First-principles data

S phase (MgCuAl2) by BLYP => electronic DOS in a window of about ±0.2 eV centered on the Fermi energy 0.270 states/eV per atom
rock-salt LaP (No. 225), (001) surface plane, 9.1 Å film by WC (remark: doubtful) => electronic DOS in a window of about ±0.2 eV centered on the Fermi energy 0.051 states/eV per atom
HfPdBi (I4mm), (110) surface, 7.2 Å film by PBE => electronic DOS in a window of about ±0.2 eV centered on the Fermi energy 0.973 states/eV per atom
fluorite-type LaH2 (Fm-3m), (311) surface, 10.1 Å film by RPBE => electronic DOS in a window of about ±0.2 eV centered on the Fermi energy 0.378 states/eV per atom
Hf2RuNi (No. 225), (110) surface plane, 4.5 Å film by rVV10 => electronic DOS in a window of about ±0.2 eV centered on the Fermi energy 0.798 states/eV per atom
HfNi2Si2 (No. 139), (100) surface plane, 5.6 Å film by PBEsol => electronic DOS in a window of about ±0.2 eV centered on the Fermi energy 0.748 states/eV per atom
Pt2GeSi (Pmc21), (010) surface, 6.0 Å film by r2SCAN (remark: doubtful) => electronic DOS in a window of about ±0.2 eV centered on the Fermi energy 0.506 states/eV per atom
NaCl-type CdSe, (001) surface plane, 14.3 Å film by PBE (remark: doubtful) => electronic DOS in a window of about ±0.2 eV centered on the Fermi energy 0.162 states/eV per atom